{"compound": "hexagonal WMnB", "space_group": "P-62m", "method": "PBE", "formation energy per atom [eV atom⁻¹]": -0.40}
{"compound": "KHgP", "space_group": "P-6m2", "method": "HSEsol", "formation energy per atom [eV atom⁻¹]": -0.34}
{"compound": "monoclinic Sr3EuO4", "space_group": "C2/m", "method": "r2SCAN", "magnetization M [μ_B/atom]": 0.88}
{"compound": "tetragonal FeAu3", "space_group": "P4/mmm", "method": "r2SCAN", "D_calc [g/cm^3]": 16.19, "formation energy with respect to competing phases [meV per atom]": 122, "atomization energy per atom [eV atom⁻¹]": 3.61, "total density of states (TDOS) at EF [per eV per atom]": 0.60}
{"compound": "monoclinic La2CoMnO6", "space_group": "P21/c", "method": "r2SCAN", "formation energy per atom [eV atom⁻¹]": -2.83}
{"compound": "tetragonal LiTiF4", "space_group": "I41/a", "method": "r2SCAN", "D_calc [g/cm^3]": 3.67, "formation energy with respect to competing phases [meV per atom]": 24, "atomization energy per atom [eV atom⁻¹]": 5.11}
{"compound": "monoclinic SrCdSb2", "space_group": "C2/m", "method": "r2SCAN+rVV10", "formation energy per atom [eV atom⁻¹]": -0.70}
{"compound": "orthorhombic BeHfO3", "space_group": "Pnma", "method": "HSE06", "magnetization M [μ_B/atom]": 0.00}
{"compound": "chalcopyrite LiInTe2", "method": "r2SCAN", "formation energy per atom [eV atom⁻¹]": -0.78}
{"compound": "NaBaVO4", "space_group": "P3", "method": "r2SCAN+U", "calculated lowest direct bandgap [eV]": 4.19}
{"compound": "hexagonal UAs", "space_group": "P63/mmc", "method": "PBE", "largest local moment [Bohr magnetons]": 2.26, "μ0M [T]": 0.63, "absolute spin polarisation at the Fermi level [%]": 82, "energy change from FM to the most stable non-FM ordering [meV per magnetic atom]": 42, "experimental value": "UAs (NaCl type, Fm-3m): ordered moment = 1.9 μB (for U, type f1 magnetic phase, neutron diffraction)"}
{"compound": "tetragonal ZrCo2Si2", "space_group": "I4/mmm", "method": "PET-MAD, harmonic (on a structure that the potential relaxed and DFT didn't)", "minimum optical mode frequency at Γ from a machine-learning force field (MLFF, imaginary modes negative) [cm⁻¹]": 169, "ω_max(Γ) (MLIP, no LO-TO splitting) [cm⁻¹]": 507, "MLIP-predicted frequency of the softest cell-doubling mode (negative for an unstable mode) [cm⁻¹]": 120, "frequency of the most unstable phonon mode with a machine-learned interatomic potential (negative, or 0 if all modes are stable) [cm⁻¹]": 0, "upper limit of the phonon spectrum predicted by an ML potential [cm⁻¹]": 507, "mean phonon frequency ⟨ω⟩ (MLIP) [cm⁻¹]": 278}
{"compound": "rhombohedral Cs3Au3SbAs", "space_group": "R-3m", "method": "r2SCAN+rVV10", "D_calc [g/cm^3]": 7.18, "formation energy with respect to competing phases [meV per atom]": 0, "atomization energy per atom [eV atom⁻¹]": 3.03}
{"compound": "tetragonal RbLuOF2", "space_group": "P4/mmm", "method": "HSE06", "calculated energy gap [eV]": 4.76}
{"compound": "rhombohedral Fe2Cr3O12", "space_group": "R32", "system": "element: Li", "method": "r2SCAN+U", "average binding energy Eb of Li in the voids of the host lattice [eV atom⁻¹]": 3.23, "mean lithium intercalation potential [V]": 3.23, "volumetric strain ΔV/V0 due to filling with Li [%]": -2.3, "inserted Li per f.u.": 1, "ΔE vs. competing phases (Li-filled host) [meV per atom]": 74}
{"compound": "triclinic Ag2CO3", "space_group": "P1", "method": "PBE+D3", "D_calc [g/cm^3]": 5.86, "experimental value": "Ag2CO3 (monoclinic, P21/m): density = 6.077 g/cm³ (293 K)"}
{"compound": "monoclinic RbLu2TaO6", "space_group": "P21", "method": "PBEsol", "D_calc [g/cm^3]": 8.98}
{"compound": "Ag3VO4", "space_group": "C2/c", "method": "r2SCAN+rVV10", "incompressibility [GPa]": 78}
{"compound": "rhombohedral NbVC2", "space_group": "R-3m", "system": "(10-14) surface plane", "method": "r2SCAN", "surface energy [J m⁻²]": 1.46}
{"compound": "orthorhombic TlTaB2O6", "space_group": "Ama2", "method": "r2SCAN", "formation energy per atom [eV atom⁻¹]": -2.55}
{"compound": "La5Sn3", "space_group": "I4/mcm", "method": "PBE", "D_calc [g/cm^3]": 6.67, "formation energy with respect to competing phases [meV per atom]": -14, "atomization energy per atom [eV atom⁻¹]": 4.54, "total density of states (TDOS) at EF [per eV per atom]": 1.37}
{"compound": "hexagonal CePtSi", "space_group": "P-6m2", "method": "r2SCAN", "magnetization M [μ_B/atom]": 0.00}
{"compound": "monoclinic Pb2TeO5", "space_group": "C2/c", "method": "PBE", "D_calc [g/cm^3]": 8.32, "formation energy with respect to competing phases [meV per atom]": -78, "atomization energy per atom [eV atom⁻¹]": 4.09, "experimental value": "density = 8.806 g/cm³ (ottoite, calculated from X-ray cell)"}
{"compound": "trigonal BaNi(CO3)2", "space_group": "P-31c", "method": "r2SCAN", "incompressibility [GPa]": 89}